Within PET-OMAD-S (machine-learned potential), BaZnBiBr in R3̄m, no. 166 is found to have a bulk modulus of 26 GPa.

SrZnO₂ in P3₁21, no. 152 was studied in MACE-MPA-0 (machine-learned potential), where its bulk modulus equals 88 GPa.

Within DFT-PBEsol, SbTe₃ in P4/mmm, no. 123 is found to have a bulk modulus of 59 GPa.

ordered PbSe₁.₂₅S₀.₇₅ in Cm, no. 8 was studied in PET-OMat-S (machine-learned potential), where its bulk modulus equals 28 GPa.

FrLiZnTeSe in C222₁, no. 20 was studied in DFT-PBEsol, where its bulk modulus equals 25 GPa.

Ta₂GaB in P6₃/mmc, no. 194 was studied in DFT-PBEsol, where its bulk modulus equals 189 GPa.

Within DFT-PBEsol, Ti5Mn3Ge4 in C2/m is found to have a bulk modulus of 151 GPa.

Ba2FeO3 in Immm was studied in hybrid DFT (HSE06) (remark: doubtful), where its bulk modulus equals 88 GPa.